When Bi segregant at the Σ11 (332)[1-10] STGB in fcc Cu (area per solute atom of 1.20 nm²) is calculated with RPBE (remark: the same calculation in r2SCAN missed its lab check), the min E_seg vs. substitutional solute in bulk Cu (E_seg < 0: segregation favored) is -0.97 eV.